First-principles data

We ran TASK on V_O with added H near the a-HfO2/a-SiO2 interface (model 2) (within non-crystalline HfO2, 1.0 Å from interface no. 1) (remark: one site in one model; the passivant doesn't stay bonded at the defect; a nearby site is lower; a lower state of another sort isn't counted; its depth differs with its charge; the same calculation in HSE06 missed its lab check) and found that its transition level above valence band of amorphous HfO2 (+3/+1) is 2.26 eV.